monoclinic HfO2 (P2_1/c), Mn-for-Hf substitution, net magnetization 5 μB (q = +2), 4 μB (q = +1) by DD-r2SCAN (remark: the spin is unsure) => configuration coordinate displacement ΔQ for the +2/+1 transition 3.38 amu^½ Å, maximum ionic displacement between the +2 and +1 charge states 0.17 angstrom